First-principles data

[DFT (r2SCAN)] Pb₂ZrTiO₆ (R3m, rhombohedral), Pb 4f core-level photoemission, reference: lead, in space group 225: binding energy relative to the valence band maximum = 136.53 eV, core-level shift = -0.37 eV, initial-state core-level shift = -1.88 eV, final-state relaxation component of ΔBE = 1.51 eV
[hybrid DFT (HSE06)] C₄H₆PtS₆ (P2₁/c, monoclinic), C 1s core-level photoemission: binding energy relative to the valence band maximum = 284.10 eV
[DFT (r2SCAN)] epsilon-InSe (P-6m2), Se 3d core level, reference: 2H-NbSe2, in space group 194: binding energy relative to the valence band maximum = 53.84 eV, core-level shift = 0.74 eV, initial-state core-level shift = 0.23 eV, final-state relaxation component of ΔBE = 0.51 eV
[hybrid DFT (HSE06)] Ga2TeS4 (I4/m), Te 3d5/2 core level: binding energy relative to the valence band maximum = 569.88 eV
[DFT (r2SCAN)] TmAgSe₂ (P2₁2₁2₁, orthorhombic), Se 3d core-level photoemission, reference: 2H-NbSe2, in space group 194: binding energy relative to the valence band maximum = 53.51 eV, core-level shift = 0.41 eV, initial-state core-level shift = -0.29 eV, final-state relaxation component of ΔBE = 0.70 eV
[DFT (r2SCAN)] monoclinic AgSbS₂ (C2/c, monoclinic), Sb 3d core-level photoemission, reference: antimony, in space group 166: binding energy relative to the valence band maximum = 528.68 eV, core-level shift = 0.48 eV, initial-state core-level shift = -0.33 eV, final-state relaxation component of ΔBE = 0.82 eV
[hybrid DFT (HSE06)] cubic BAs (F-43m), B 1s core level: binding energy relative to the valence band maximum = 188.08 eV
[hybrid DFT (HSE06)] Gd2TiO5 (Pnma), O 1s core level: binding energy relative to the valence band maximum = 526.25 eV
[DFT (r2SCAN)] BaPdCr₂O₈ (P3̄, trigonal), Cr 2p core-level photoemission, reference: chromium, in space group 229: binding energy relative to the valence band maximum = 576.87 eV, core-level shift = 2.61 eV, initial-state core-level shift = 1.56 eV, final-state relaxation component of ΔBE = 1.06 eV
[hybrid DFT (HSE06)] brownmillerite-type Sr₂In₂O₅, O 1s core-level photoemission: binding energy relative to the valence band maximum = 527.18 eV
[DFT (r2SCAN)] Ba₄Zr₃TiO₁₂ (P4/mmm, tetragonal), O 1s core-level photoemission, reference: IrO2, in space group 136: binding energy relative to the valence band maximum = 527.58 eV, core-level shift = -2.42 eV, initial-state core-level shift = -3.74 eV, final-state relaxation component of ΔBE = 1.32 eV
[hybrid DFT (HSE06)] AgMg₂AlSe₄ (I4̄2m, tetragonal), Ag 3d5/2 core-level photoemission: binding energy relative to the valence band maximum = 364.65 eV
[DFT (r2SCAN)] Sc₂Ti₂O₇ (C2/m, monoclinic), Sc 2p core-level photoemission, reference: scandium, in space group 194: binding energy relative to the valence band maximum = 398.55 eV, core-level shift = 0.25 eV, initial-state core-level shift = -2.40 eV, final-state relaxation component of ΔBE = 2.65 eV
[hybrid DFT (HSE06)] Ge₃Sb₂O₉ (P6₃/m, hexagonal), Ge 3d5/2 core-level photoemission: binding energy relative to the valence band maximum = 29.61 eV
[DFT (r2SCAN)] wurtzite AlN, Al 2p core-level photoemission, reference: aluminium, in space group 225: binding energy relative to the valence band maximum = 71.38 eV, core-level shift = -1.32 eV, initial-state core-level shift = -3.21 eV, final-state relaxation component of ΔBE = 1.89 eV
[DFT (r2SCAN)] chalcopyrite CuAlSe₂, Al 2p core-level photoemission, reference: aluminium, in space group 225: binding energy relative to the valence band maximum = 74.01 eV, core-level shift = 1.31 eV, initial-state core-level shift = 0.55 eV, final-state relaxation component of ΔBE = 0.76 eV
[hybrid DFT (HSE06)] BeP₂ (C2/c, monoclinic), P 2p3/2 core-level photoemission: binding energy relative to the valence band maximum = 128.86 eV
[hybrid DFT (HSE06)] Ge₄Te₃Se (R3m, rhombohedral), Te 3d5/2 core-level photoemission: binding energy relative to the valence band maximum = 569.66 eV
[hybrid DFT (HSE06)] NbRuSb half-Heusler, Sb 3d5/2 core-level photoemission: binding energy relative to the valence band maximum = 524.81 eV
[hybrid DFT (HSE06)] As₂Se₃ (C2/m, monoclinic), As 3d5/2 core-level photoemission: binding energy relative to the valence band maximum = 41.37 eV
[hybrid DFT (HSE06)] wurtzite-stannite Cu₂CdGeS₄ (Pmn2₁, orthorhombic), Ge 3d5/2 core-level photoemission: binding energy relative to the valence band maximum = 29.98 eV
[DFT (r2SCAN)] Ca₂Ta₂O₇ (Fd3̄m, cubic), O 1s core-level photoemission, reference: IrO2, in space group 136: binding energy relative to the valence band maximum = 529.02 eV, core-level shift = -0.98 eV, initial-state core-level shift = -2.51 eV, final-state relaxation component of ΔBE = 1.53 eV
[DFT (r2SCAN)] Ag₂GaAlO₄ (P3̄m1, trigonal), Ga 2p core-level photoemission, reference: gallium, in space group 64: binding energy relative to the valence band maximum = 1115.86 eV, core-level shift = -0.54 eV, initial-state core-level shift = -2.45 eV, final-state relaxation component of ΔBE = 1.91 eV
[DFT (r2SCAN)] Bi2TeO6 (Cmce), Te 3d core level, reference: NiTe2, in space group 164: binding energy relative to the valence band maximum = 575.36 eV, core-level shift = 2.74 eV, initial-state core-level shift = 1.19 eV, final-state relaxation component of ΔBE = 1.56 eV
[DFT (r2SCAN)] Bi3SbTe6 (R-3m), Te 3d core level, reference: NiTe2, in space group 164: binding energy relative to the valence band maximum = 572.20 eV, core-level shift = -0.42 eV, initial-state core-level shift = -0.74 eV, final-state relaxation component of ΔBE = 0.32 eV
[DFT (r2SCAN)] Zn2Ti3O8 (P4332), O 1s core level, reference: IrO2, in space group 136: binding energy relative to the valence band maximum = 527.86 eV, core-level shift = -2.14 eV, initial-state core-level shift = -3.40 eV, final-state relaxation component of ΔBE = 1.26 eV
[DFT (r2SCAN)] Zn₂TeSe (P4̄m2, tetragonal), Se 3d core-level photoemission, reference: 2H-NbSe2, in space group 194: binding energy relative to the valence band maximum = 53.79 eV, core-level shift = 0.69 eV, initial-state core-level shift = 0.02 eV, final-state relaxation component of ΔBE = 0.67 eV
[hybrid DFT (HSE06)] chalcopyrite InGaP₂, Ga 2p3/2 core-level photoemission: binding energy relative to the valence band maximum = 1113.43 eV
[DFT (r2SCAN)] beta-Mg₂V₂O₇, V 2p core-level photoemission, reference: vanadium, in space group 229: binding energy relative to the valence band maximum = 514.52 eV, core-level shift = 2.42 eV, initial-state core-level shift = 0.34 eV, final-state relaxation component of ΔBE = 2.08 eV
[DFT (r2SCAN)] γ-Bi₂Sn₂O₇, Bi 4f core-level photoemission, reference: bismuth, in space group 166: binding energy relative to the valence band maximum = 157.25 eV, core-level shift = 0.25 eV, initial-state core-level shift = -0.97 eV, final-state relaxation component of ΔBE = 1.22 eV
[hybrid DFT (HSE06)] Pb₅As₃O₉Cl (P6₃/m, hexagonal), As 3d5/2 core-level photoemission: binding energy relative to the valence band maximum = 41.11 eV
[DFT (r2SCAN)] wurtzite-derived Mg₂PN₃, P 2p core-level photoemission, reference: CoP, in space group 62: binding energy relative to the valence band maximum = 131.24 eV, core-level shift = 1.74 eV, initial-state core-level shift = -0.26 eV, final-state relaxation component of ΔBE = 1.99 eV